compound, symmetry, system, method, remark, result
tetragonal intermetallic WMo2Co2, "I4mm, No. 107", -, DFT-PBEsol, -, volume per atom 13.4 A^3/atom
monoclinic intermetallic Pt2Au3Ag2, "C2/m, No. 12", -, OFR2, -, density of states within about 0.2 eV of the Fermi energy 0.418 states/eV per atom
monoclinic Pb2Sn2S3Se, "Pm, No. 6", -, DFT-PBEsol, -, lattice constant a 7.195 Å; unit cell dimension b 4.145 Å; unit-cell parameter c 7.202 Å
Sc4CSn2, I4/mmm, "(001) surface, 7.4 Å film", DFT-r2SCAN, -, surface energy γ 0.67 J/m²
monoclinic hafnium palladium nickel silicide (Hf2PdNiSi4), "Pm, No. 6", "Pd_Si^0 center (site 3 of 4), supercell size: 32 atoms", DFT-HSE06, -, density of states within about 0.4 eV of the Fermi energy 0.366 states/eV per atom
trigonal Nb6WCN6, "P3m1, No. 156", "Ta_Nb center (site 2 of 6), 5.56% Ta-doped", DFT (LDA), -, density of states within about 0.4 eV of the Fermi energy 0.169 states/eV per atom
ilmenite-type NiTiO3, -, "Zr_Ni center, 1 in every 8 substituted", DFT-r2SCAN, not the ground state, theoretical largest energy gap near the Fermi level 1.854 eV; theoretical HOMO-LUMO gap 0.000 eV
tetragonal intermetallic Mg5Zr4 (100), "I4/mmm, No. 139", 9.8 Å slab, rMS-RPBEl, doubtful, density of states within about 0.2 eV of the Fermi energy 0.702 states/eV per atom